- clean W(110) vs. amorphous HfO2 with 6.7 OH/nm², initial uptake of tetrakis(dimethylamido)hafnium after the inhibitor thiophene (100 Pa; a full layer wherever it stays), precursor at 10 Pa: transition-state theory on rev-vdW-DF2//r2SCAN+rVV10 (no better than guessing on published processes) (remark: this method missed its lab check on sticking probabilities; first steps on ideal surfaces, not a film's selectivity; one patch of a glass that a learned potential made; this approach missed its lab check on selectivity; uptake on W(110) is rough) log10 of the uptake selectivity for W(110) over HfO2 (ratio of rates) at 150 °C -11.9, log10 of the uptake selectivity for W(110) over HfO2 (ratio of rates) at 250 °C -11.7, log10 of the uptake selectivity for W(110) over HfO2 (ratio of rates) at 350 °C -11.3